{"formula": "O-site N dopant in low-density a-InGaZnO4 (5.53 g/cc)", "case": "Fermi level at the conduction-band minimum, relative to ½N2 and ½O2", "xc": "HISS", "remark": "a learned potential made the glass; not checked against measurements, and a related check on crystals missed; a single hole may be bound too weakly", "standard deviation of the formation energy over sites, charge state 0 [eV]": 0.23}
{"formula": "conversion of Ta(NH2)Br5* to Ta(HBr)(NH)Br4* on N-terminated ε-TaN(10-11)", "xc": "harmonic transition-state theory on r2SCAN+rVV10//rev-vdW-DF2", "remark": "the same calculation in rev-vdW-DF2 missed its lab check on barriers; the barrier may be far too high, as the path may not begin at the reactant's lowest pose", "log10(k_f/s⁻¹) at 200 °C": -11.1, "log10(k_f/s⁻¹) at 300 °C": -6.9, "log10(k_f/s⁻¹) at 400 °C": -3.9, "lg(k_rev/s⁻¹) at 300 °C": 4.9}
{"formula": "silicon (100) surface in the 2×1 reconstruction with one hydrogen atom at each end of every dimer", "case": "etch step (*O)2(*SiH)SiH + HCl(g) → (*O)(*SiH)SiHCl + *OH (HCl breaking the Si-O back bond; O inserted in two of its back bonds), A_cell = 1.18 nm²", "xc": "transition-state theory on HSE06-D3(BJ)//r2SCAN+rVV10", "remark": "r2SCAN+rVV10 missed its lab check on barriers", "log10 of the forward rate per vacant site (s⁻¹) from the gas at a reactant partial pressure of 1 Torr and 25 °C": -4.2, "log10 of the forward rate per vacant site (s⁻¹) from the gas at a reactant partial pressure of 1 Torr and 250 °C": -1.4, "log10 of the forward rate per vacant site (s⁻¹) from the gas at a reactant partial pressure of 1 Torr and 600 °C": 0.1, "log10 of the rate constant in s⁻¹ for passage from the adsorbed state through the TS at 25 °C": 0.5, "log10 of the rate constant in s⁻¹ for passage from the adsorbed state through the TS at 250 °C": 5.3, "log10 of the rate constant in s⁻¹ for passage from the adsorbed state through the TS at 600 °C": 7.8}
{"formula": "a-SiO2 with a surface OH coverage of 4.1 per nm²", "case": "reaction O-H* + Si3H8 → O-SiH2(SiH3)* + SiH4, at a gas pressure of 10 Pa, in a 1.45 nm² simulation cell", "xc": "transition-state theory on rev-vdW-DF2//r2SCAN+rVV10", "remark": "this method missed its lab check on sticking probabilities; one patch of a glass that a learned potential made; the slab has a lower form; with estimated vibrations", "base-10 logarithm of the unimolecular rate constant from the adsorbed state in s⁻¹ at 250 °C": -4.8}
{"formula": "wurtzite-structure GaN with 66.7% of its cation sites occupied by Sc", "case": "zero stress, one Sc32Ga16N48 special quasirandom structure (SQS)", "xc": "hybrid DFT (HSE06)", "remark": "the same calculation in r2SCAN+rVV10 missed its lab check", "ε_∞ perpendicular to c": 5.74, "out-of-plane optical dielectric constant (parallel to c)": 6.19}
{"formula": "Ti5Si3", "sg": "#193", "case": "Ti_Si antisite paired with an Si interstitial, most stable of the geometries considered", "xc": "PBEsol + dilute-defect thermodynamics with r2SCAN vibrations", "remark": "not checked against measurements", "lg c_d at thermal equilibrium, 400 °C, stoichiometric material, c_d per lattice site": -16.9, "log10 c_eq (per lattice site) at 400 °C, Si-rich by 0.2 at.%": -21.7, "log10 c_eq (per lattice site) at 400 °C, Ti-rich by 0.2 at.%": -13.9}
{"formula": "gaseous InMe2(OSiH3)", "case": "name: dimethyl(siloxo)indium", "xc": "ωB97X-D3(BJ)", "center–ligand internuclear distance R(In–C) [Å]": 2.121, "In–O distance [Å]": 2.012, "C–In–C angle [deg]": 141, "smallest angle subtended at indium by its carbon and oxygen neighbours [deg]": 108, "maximum C-In-O angle [deg]": 111}
{"formula": "Mo (110), bare", "case": "reaction MoCl5 → MoCl4* + Cl* at a full inhibitor layer of trichloro(propyl)silane (bound by Si(nPr)Cl3 → SiC3H7* + 3 Cl*; 2.0 per nm²), less one molecule per cell,, in-plane cell area 1.54 nm²", "xc": "rev-vdW-DF2//r2SCAN+rVV10", "remark": "not checked against measurements; the inhibitors move aside, over an unknown barrier; the reference layer relaxed to a lower form", "reaction energy to the adsorbed products, relative to the separated reactants [eV]": -5.30}
{"formula": "clean TiN(100)", "case": "reaction [C4H9S]* + WF6 → F* + [C4H9S]WF5 at a full inhibitor layer of butanethiol (bound by BuSH → C4H9S* + ½ H2; 5.6 per nm²), at a gas pressure of 10 Pa, in a 1.78 nm² simulation cell", "xc": "transition-state theory on r2SCAN+rVV10", "remark": "not checked against measurements; from a constrained structure, not a true saddle; in the adsorbed product the ligand only bridges to the surface; its electronic state is in doubt; other bonds change too; the constraint may raise the top; the reference layer relaxed to a lower form; the top may be a constrained point on the way into the layer; with estimated vibrations", "log10(net TOF / s⁻¹) at 250 °C, without competing reactions": -12.3, "log10(net TOF / s⁻¹) at 400 °C, without competing reactions": -9.7, "log10(net TOF / s⁻¹) at 550 °C, without competing reactions": -8.1}
{"formula": "gaseous Ir(MeCp)(CO)2", "case": "name: dicarbonyl(methylcyclopentadienyl)iridium", "xc": "B2GP-PLYP-D3(BJ)//ωB97X-D3(BJ)", "remark": "not checked against measurements", "ionization energy without geometry relaxation [eV]": 7.59, "adiabatic IP [eV]": 7.36, "EA (adiabatic) [eV]": 0.31, "anion vertical detachment energy [eV]": 1.28}
{"formula": "HfZrO4", "sg": "Pc", "case": "Ge on Hf's site, polar orthorhombic phase, Hf and Zr in alternate (001) planes, charge +1, spin 1/2, about C1 symmetry, nucleus: Zr with 7 O at 2.01 to 2.39 Å, 2.39 Å from the atom with the most spin", "xc": "hybrid DFT (HSE06)", "remark": "the isotropic part lacks core polarization", "Zr-91 spin-dipolar hyperfine constant A_dip (A∥ = A_iso + 2A_dip) [MHz]": -0.42}
{"formula": "Co", "sg": "P63/mmc", "case": "free-standing 1.05 nm diameter [0001] nanowire, 33 atoms per repeat, 300 K, current along the wire", "xc": "DFT (PBEsol)", "remark": "not checked against measurements; a lower magnetic state may have been missed; the k-mesh may miscount a channel", "conductance in the ballistic limit [G₀]": 9.28, "ballistic conductance normalised to cross-sectional area [×10¹⁵ S/m²]": 0.836, "conductance per unit cross section relative to bulk in the ballistic limit": 0.603, "fraction of bulk conductivity at the same constant scattering time": 0.504, "majority-spin ballistic conductance fraction G_maj/(G_maj + G_min) [%]": 40}
{"formula": "AuCd-type MoIr", "xc": "TASK", "remark": "not checked against measurements", "Fermi surface area (both spin channels included) [Å⁻²]": 45.1, "average Fermi velocity [×10⁵ m/s]": 7.21, "electronic density of states at the Fermi energy, N(E_F) [states/(eV atom)]": 0.617}
{"formula": "acetic acid adsorbed on hydroxylated rutile SnO2(110), with 4.7 terminal OH and 4.7 bridging OH per nm²", "case": "non-dissociative adsorption, θ = 0.78 nm⁻²", "xc": "ωB97M-V//r2SCAN+rVV10", "remark": "not checked against measurements; depends on the slab's thickness", "adsorbate binding energy E_b (more negative = stronger binding) [eV]": -0.75}
{"formula": "dissociative electron capture by gaseous RhBr(CO)2 to form the RhBr(CO)⁻ anion and neutral CO", "xc": "B2GP-PLYP-D3(BJ)//ωB97X-D3(BJ)", "remark": "not checked against measurements", "thermochemical threshold E_th(0 K) [eV]": -1.01}
{"formula": "encounter complex for gas-phase conversion of RhF6 and BH3 into RhHF5 and BH2F by ligand exchange", "case": "quartet spin state", "xc": "r2SCAN-D4//ωB97X-D3(BJ)", "remark": "not checked against measurements", "relative enthalpy ΔH at 298 K (isolated reactants taken as zero) [kJ mol⁻¹]": -149.8}
{"formula": "electron ionization of gaseous MoCl2(OH) with neutral loss of MoCl2 to leave OH⁺ and 2 free electrons", "xc": "r2SCAN-D4//ωB97X-D3(BJ)", "remark": "not checked against measurements", "thermochemical threshold E_th(0 K) [eV]": 17.26}
{"formula": "the third transition state in the aqueous cleavage of the Si-N bond of SiH2(NH2)-NHSiH3 (a cluster model of hydrogen-rich nitride or polysilazane) by HF2⁻", "case": "3 further explicit waters, etchant at 1 mol/L, associative path; at this point: H transfer", "xc": "ωB97M-V/SMD//B3LYP-D4", "Si-N Wiberg bond order (bond to the leaving group)": 0.51, "partial charge on the central Si from IAO population analysis [e]": 1.35, "IAO charge on the leaving N [e]": -1.06}
{"formula": "the transition state of the gas-phase ligand exchange WCl6 + SiH2Cl2 → WHCl5 + SiHCl3", "case": "singlet path", "xc": "ωB97X-D3(BJ)", "r_Si–Cl (forming bond) [Å]": 2.63, "Mayer bond order (MBO) of the Si–Cl bond being formed": 0.33}
{"formula": "the reaction MoO2Br2* + Si* → MoO2Br* + SiBr* on Si-terminated tetragonal MoSi2(112) precovered with 12.1 O per nm²", "case": "1.24 nm² cell", "xc": "r2SCAN+rVV10//rev-vdW-DF2", "remark": "the same calculation in rev-vdW-DF2 missed its lab check on clean surfaces' barriers; the layer has a lower arrangement that the search missed; the barrier may be too high, as the path starts above the reactants' lowest state; the saddle has no imaginary mode on a rigid slab; the surface itself rearranges; the layer rearranges into a higher form than its reference, and a lower one may exist; may include a further rebuilding of the surface; the clean surface was searched harder than the layer; it binds differently on the clean surface", "change in apparent activation energy relative to the clean surface, both measured from the gas phase [eV]": 4.05}
{"formula": "β-Si3N4", "sg": "#176", "case": "antisite Si on the N sublattice (Si(N)), charge +2, spin 1/2, on the N site with 3 Si at a mean 1.73 Å, about C1 symmetry, nucleus: Si with 4 N at 1.71 to 1.87 Å, 2.91 Å from the atom with the most spin", "xc": "hybrid DFT (HSE06)", "remark": "the isotropic part lacks core polarization", "²⁹Si Fermi contact term [MHz]": -11.3, "anisotropic HF interaction constant b for ²⁹Si (defined by A∥ = a + 2b) [MHz]": -1.01}
{"formula": "near-interfacial V_O defect containing 2 added H atoms, a-Al2O3 on a-SiO2", "case": "in the amorphous Al2O3, 1.2 Å away from interface 1", "xc": "hybrid DFT (HSE06)", "remark": "one site in one model", "total spin magnetization in charge state +2 [μB]": 0.00}
{"formula": "Si44N62H26 model of a-SiN:H with 20% hydrogen content", "case": "reaction Si-N + H2 → Si-H + H-N of one molecule with one Si-N bond, attack on Si bonded to 4 N, cleaving one typical 1.71 Å bond to N that links 3 Si, at 117° and 126° to that bond", "xc": "r2SCAN on r2SCAN+rVV10 geometries", "remark": "not checked against measurements; the glass is a bond-switching model", "pre-reaction complex (PRC) formation energy from the free gas molecule and the empty glass host [eV]": 0.20}
{"formula": "B32 LiAl", "xc": "RPBE", "remark": "not checked against measurements", "electron-phonon interaction constant lambda": 0.277, "transport electron-phonon coupling constant λ_tr": 0.309, "ω_log [meV]": 19.3}
{"formula": "Ta at the Σ7 (21-30)[0001] symmetric tilt grain boundary in hcp Ru", "case": "one solute atom per 0.61 nm²", "xc": "DFT (r2SCAN)", "remark": "only its sign was checked against measurements; the host has moments that may be an artifact", "ΔW_sep per solute atom (Rice-Wang), as-cleaved solute site, negative for embrittlement [eV]": 0.68, "Δ(2γ_int), solute left at its as-cleaved site [J m-2]": 0.18}
{"formula": "gaseous TiCl3(OCH2CF3)", "case": "name: trichloro(2,2,2-trifluoroethoxo)titanium", "xc": "binary-encounter-Bethe (BEB) theory on Hartree-Fock orbitals with an ωB97M-V threshold", "remark": "not checked against measurements; Hartree-Fock's electronic state may differ from DFT's", "σ_max (total electron-impact ionization) [Å²]": 18.5, "electron kinetic energy at the ionisation cross-section peak (E_peak) [eV]": 89}
{"formula": "gaseous CdCl2", "case": "name: cadmium dichloride", "xc": "r2SCAN-D4//ωB97X-D3(BJ)", "remark": "this method's mean absolute error is over its lab check's limit", "ionization energy without geometry relaxation [eV]": 10.74}
{"formula": "breaking of the Sn-O bond in a cluster model of SnO2, Sn(OH)3-OSn(OH)3, on reaction with HF in the aqueous phase", "case": "1 further explicit water, etchant at 1 mol/L, a path on which the metal first binds the new group", "xc": "ωB97M-V/C-PCM//B3LYP-D4", "remark": "this method missed its lab check; the metal has fewer neighbors than in many solids, so may react far more easily than its film; the metal may hold too few waters; ωB97M-V's barriers on metals are below measured ones; forms with a further bridge, which can be much lower, were left out", "Δ‡G at 25 °C (greatest increase from the reactants or any preceding local minimum) [kJ mol⁻¹]": 69.0, "log10 of the per-bond transition state theory rate in s⁻¹ at 25 °C in 1 M etchant": 0.7}
{"formula": "gas-phase dissociative electron attachment e⁻ + SnCl(NMe2) → Sn(NMe2) + Cl⁻", "xc": "r2SCAN-D4//ωB97X-D3(BJ)", "remark": "not checked against measurements", "thermochemical threshold E_th(0 K) [eV]": 0.58}
{"formula": "reaction HCl + SiH2(SiH3)2 → SiH2Cl(SiH3) + SiH4 in aqueous solution", "case": "1 M undissociated species in pure water, implicit solvent only", "xc": "ωB97M-V/SMD//B3LYP-D4", "remark": "checked against only a few measurements", "reaction free energy at 25 °C [kJ mol⁻¹]": -83.7, "ΔE_rxn (electronic) [kJ mol⁻¹]": -82.0}
{"formula": "Ga2O3 (amorphous)", "case": "O atom (bonded to 3 Ga; 2.79 Å from the defect) at an O vacancy (charge +2; the missing O was bonded to 3 Ga; nearest metals Ga at 2.6 Å, Ga at 2.8 Å, Ga at 2.8 Å, Ga at 3.0 Å and Ga at 3.2 Å)", "xc": "HSE06 on r2SCAN geometries", "remark": "such values missed their lab check; a learned potential made the glass", "¹⁷O quadrupole coupling constant (C_Q) [MHz]": 5.66}
{"formula": "isolated slab with 8 metal-atom layers built from bulk P42/nmc HfO2 in the (112) orientation", "case": "Miller indices referred to a 3.6 × 3.6 × 5.2 Å cell, 3 HF adsorbed per 36 Å² surface cell on each side", "xc": "r2SCAN+rVV10", "remark": "not checked against measurements; it may have no barrier to the lower form; only metastable", "ECoN in cation layer 1 from the surface (mean of both sides)": 6.5, "ECoN in cation layer 2 from the surface (mean of both sides)": 6.0, "ECoN in cation layer 3 from the surface (mean of both sides)": 6.4, "ECoN in cation layer 4 from the surface (mean of both sides)": 6.35}